Calculated properties

compound  system  theory  remark  initial-state O 1s core-level binding energy shift relative to the O average in the defect-free film [eV]  defect-induced initial-state shift in the O 1s binding energy of the same atom [eV]
reduced-density amorphous InGaZnO₄ (ρ = 5.53 g cm⁻³)  O atom (bonded to 2 In, 1 Ga and 1 Zn; 3.30 Å from the defect) at an O vacancy (charge +2; the missing O was bonded to 2 In and 1 Ga; nearest metals In at 2.2 Å, Ga at 2.3 Å, In at 2.4 Å, In at 3.3 Å and Ga at 3.6 Å)  DFT (r2SCAN)  not checked against measurements; a learned potential made the glass; without the cell's charged background, about 0.2 eV higher per unit of positive charge; with the core hole its sign may differ  0.10  0.13